Simulation summary

| Formula | Space group | Theory | Result |
|---|---|---|---|
| Pb5 S4 Te1 | P3m1, trigonal | MACE-MPA-0 (machine-learned potential) | lowest zone-center optical phonon frequency (negative if imaginary) 11.04 1/cm |
| Ir1 Mo1 | P4/mmm, tetragonal | DFT-PBEsol | lowest zone-center optical phonon frequency (negative if imaginary) 142.1 1/cm; ab-plane electron-phonon resistivity at 300 K 6.730 μΩ-cm; phonon-limited electrical resistivity ρc at 300 K 7.113 μΩ-cm; electron-phonon interaction constant lambda 0.353; electron MFP at 300 K 12.52 nm |